crystal; system; theory; remark; result
SiF₃-NHSiH₃ + H2O reaction in aqueous solution (Si–N cleavage, silicon nitride cluster model); 2 additional explicit water molecules, pure water, associative mechanism; PBE0-D3(BJ)/SMD//B3LYP-D4; "this method missed its lab check; no saddle was found, so a constrained structure stands in for it"; Gibbs energy at 25 °C of the fifth transition state, in which the silicon–nitrogen bond breaks, measured from the separate reactants -7.1 kJ mol⁻¹
two-HF pathway for Si–N cleavage of the silicon nitride model cluster Si(NHSiH₃)F₂-NHSiH₃ in water; 3 additional explicit water molecules, 1 M preassociated etchant, associative pathway; ωB97M-V/C-PCM//B3LYP-D4; this method missed its lab check; "ΔG‡ of TS5 measured from the separated reactants (2 H transfers, 25 °C) -26.8 kJ mol⁻¹; G_rel of the 5th intermediate (adduct, T = 25 °C, referenced to separated reactants) -58.0 kJ mol⁻¹; Gibbs energy ΔG of transition state 6 (silicon–nitrogen bond cleavage) at 25 °C referenced to the reactants at infinite separation -13.4 kJ mol⁻¹; product-complex free energy at 25 °C, referenced to the free reactants -83.0 kJ mol⁻¹"
Si–N bond cleavage in SiF₃-NHSi(CH₃)₃ (a cluster model of SiCN) by H₃PO₄ in aqueous solution; 3 added explicit waters, c(etchant) = 1 mol/L, along the associative path; ωB97M-V/SMD//B3LYP-D4; "this method missed its lab check; no saddle was found, so a constrained structure stands in for it"; Gibbs energy at 25 °C of the fifth transition state, in which the silicon–nitrogen bond breaks, measured from the separate reactants 27.0 kJ mol⁻¹